First-principles data

crystal, space group, system, theory, remark, result, measured
CdZn2Te3, Cc, -, "derived from AMSET without the carriers' screening of phonons (r2SCAN's bands fitted to HSE06's, with spin-orbit coupling), and from the phonons' Boltzmann equation (r2SCAN+rVV10)", -, peak figure of merit with holes at 300 K for the calculated lattice 0.0381, -
ScTi₂Co₃, "P4/mmm, no. 123", -, r2SCAN+rVV10, -, volume 13.9 Å³ per atom, -
Pb₁₁Ta₅O₂₆, "C2/m, no. 12", start: PBEsol, G₀W₀@PBEsol, -, quasiparticle weight Z at the Fermi level by G0W0 from PBEsol 0.67; occupied bandwidth by G0W0 from PBEsol 0.67 eV, -
LaCuSi, P63/mmc, (10-12) surface, DFT-PBEsol, -, work function 3.41 eV, -
Li₂AgIn, "F4̄3m, no. 216", (331)-oriented surface, DFT-r2SCAN, -, surface energy 0.79 J/m², -
monoclinic In₂Ge₂O₇, -, -, G0W0 with the Bethe-Salpeter equation (from r2SCAN), -, theoretical optical gap by G0W0 and the Bethe-Salpeter equation 4.28 eV; energy of the lowest direct exciton by G0W0 and the Bethe-Salpeter equation 4.28 eV; binding energy of the lowest singlet exciton on G0W0's levels 0.28 eV, band gap 4.43 eV
BaCdAsH, "P4/nmm, no. 129", -, r2SCAN+rVV10, -, density 5.94 g/cm³; energy above competing phases 21 meV/atom; cohesive energy 3.02 eV/atom, -
LaCO, "C2/m, no. 12", -, BSE on r2SCAN, -, linear dichroism of the O K edge 1.03 Mb; depth of the O K edge's first peak under the conduction band by the Bethe-Salpeter equation 0.4 eV, -
MnCo₂Al₄, "R3̄m, no. 166", -, "r2SCAN, for the best-conducting or the mean polarisation", above a zero of ε1 at 1.63 eV that is too damped to count, energy of the lowest plasmon for the best-conducting or the mean polarisation 18.07 eV, -
SrGa₂Te₄, "I4̄, no. 82", -, DFT-HSE06, -, formation energy -0.84 eV per atom, -
TaCoP, "Pnma, no. 62", -, DFT-r2SCAN, -, magnetic moment 0.25 μB per atom, -
NiPd₂Te₂, "Ibam, no. 72", -, DFT-PBEsol, -, volume 18.0 Å³ per atom, -
HfFeAl5, P4/mmm, -, DFT-r2SCAN, -, density 5.48 g/cm³; energy above competing phases 26 meV/atom; cohesive energy 4.48 eV/atom; states at Fermi level 0.42 per eV per atom, -
YMg₂Pt, "Cmcm, no. 63", -, "the Boltzmann equation for a metal (on r2SCAN's electron-phonon coupling, with PBEsol's spin-orbit correction)", -, "mean free path of electrons at 300 K in r2SCAN, with any correction for spin-orbit coupling 6.5 nm; phonon-limited resistivity at 300 K 36.75 μΩ cm; resistivity at 300 K of a square wire 8 nm wide in r2SCAN, with any correction for spin-orbit coupling 35.5 μΩ cm; Drude lifetime of the electrons at 300 K in r2SCAN, with any correction for spin-orbit coupling 12.7 fs; ratio of the highest to the lowest resistivity by direction in r2SCAN, with any correction for spin-orbit coupling 3.02; phonon-limited resistivity at 300 K along the best direction in r2SCAN, with any correction for spin-orbit coupling 22.68 μΩ cm", -
Mg₅Ag₂, "Ibam, no. 72", -, "r2SCAN, from the optical spectrum", -, plasma energy of the free electrons 6.66 eV, -
In₂TeSe₄, "C2/m, no. 12", -, r2SCAN+rVV10, -, bulk modulus 22 GPa, -